At the PBE+D3(BJ) level, phosphorus on the arsenic site (site 7 of 7) in monoclinic SbAs7 in Pm, no. 6 (1 in 28) shows a D(E) averaged from about 0.4 eV below to about 0.4 eV above EF of 0.167 states/eV per atom. At the PBEsol level, a neutral Cu-on-Sn antisite (next to 3 Au and 3 Cu) in AuCuSn2 in P-6m2 (32-atom cell) shows a D(E) averaged from about 0.4 eV below to about 0.4 eV above EF of 0.363 states/eV per atom. According to LDA, a freestanding sheet of 2H-WSSe (1 layer) has a CBM effective mass of 0.28 m₀. According to r²SCAN+D4, a neutral gallium self-interstitial in trigonal ordered GaTe0.25Se0.75 in P3m1, no. 156 (32-atom cell, from the pure elements) (remark: doubtful: it includes the strain energy of another functional's geometry) has an E_form of 1.97 eV. According to PBE, a (100) thin film of CuAl2 (about 9 Å thick, with Co for the outermost Al) has a mean nearest-neighbour distance of 2.317 Å, a z_max − z_min of the atomic positions of 6.197 Å and a minimum distance d_min from a substitution site to any atom in the rest of the slab of 2.264 Å. According to PET-MAD-S 1.6 (machine-learned potential), rhombohedral PbIn(11-20) in R-3m, no. 166 (14.0 Å film) has a specific surface energy of 0.38 J/m^2. At the LDA level, tetragonal ordered Ta0.5Nb0.5Ru in P4/mmm, no. 123 (remark: doubtful: it includes the strain energy of another functional's geometry) shows a formation energy of -0.26 eV atom⁻¹. According to PBE, B19 PtTi(001) in Pmma, no. 51 (14.5 Å film) has a theoretical band gap Eg of 0.00 eV. Measurements on SiO2 (amorphous) find an electron affinity of 0.9 eV (298 K). According to PBE, a (001)-oriented surface of stishovite (silicon dioxide) in P42/mnm, no. 136 (6.7 Å film) has an E_vac − E_CBM of 4.40 eV. According to HSE06, a (001)-oriented surface of orthorhombic calcium magnesium silicide (CaMgSi) in Pnma, no. 62 (16.5 Å film) (remark: doubtful: the step to a band edge, which was taken from another method's bands, may not hold here) has an ionization energy of 2.70 eV. According to RPBE, a neutral vacancy on the tin sublattice (next to 2 S and 4 Se) in a sheet of SnSSe (27-atom cell) (remark: doubtful) has an ionization energy of 5.76 eV. According to PBE+D3(BJ), monoclinic Mo3WS6Te2 in Pm, no. 6 has an average nearest-neighbor distance around S (CN = 3) of 2.408 Å.